Calculated properties

Pt2Cu5Ge (space group Pbam), neutral Cu-on-Ge antisite, 32-atom cell, from the pure elements
functional: hybrid DFT (HSE06)
remark: doubtful: it includes the strain energy of another functional's geometry
formation enthalpy: -0.04 eV

triclinic LaSeO3F (space group P-1)
functional: DFT (PBEsol)
lowest zone-centre optic mode frequency (negative when imaginary): 36.43 cm-1

Pt5SSe4Te5 (space group P3m1), neutral Te vacancy (site 4 of 5), 45-atom cell
functional: MGGAC
near-Fermi-level density of states (DOS, window half-width ≈ 0.4 eV): 0.301 states/eV per atom

orthorhombic Mo2C (dimolybdenum carbide) (space group Pnnm)
functional: DFT (PBEsol)
near-Fermi-level density of states (DOS, window half-width ≈ 0.2 eV): 0.553 states/eV per atom

monoclinic Eu2Ca4Sn3Pb5 (space group C2)
functional: hybrid DFT (HSE06)
remark: doubtful: it includes the strain energy of another functional's geometry
energy relative to the composition-weighted average of EuCa2Sn4 and EuCa2Pb4 in their Immm forms: 10.06 meV atom⁻¹

Co2B (space group I4/mcm), F substituting for B, 1 in 8
functional: DFT (PBEsol)
near-Fermi-level density of states (DOS, window half-width ≈ 0.4 eV): 1.053 states/eV per atom
spin polarisation near the Fermi level: -51.13 %
cell spin magnetic moment: 16.8 Bohr magnetons
largest local magnetic moment (spin contribution): 1.225 Bohr magnetons

tetragonal Mn2Al (space group I4/mmm), (101) slab, 10.5-Å-thick slab
functional: DFT (r2SCAN)
remark: doubtful
surface energy γ: 3.31 J/m²

fluorite-type platinum dialuminide (space group Fm-3m), (311) slab, 14.2-Å-thick slab
functional: DFT (r2SCAN)
work function φ: 4.41 eV